Calculated properties

- perovskite BaTiO3 with 2 La for Ba and 2 Ga for Ti in 8 formula units, one quasi-random cell, stress-free, space group Cm: r²SCAN+rVV10 (remark: not checked against measurements) effective coordination number of Ba 11.9, largest deviation of Ba from its ideal lattice site 0.06 Å, average bond length at the Ti sites 1.960 Å, minimum bond length around Ti 1.878 Å, effective coordination number of Ti 5.7, largest deviation of Ti from its ideal lattice site 0.14 Å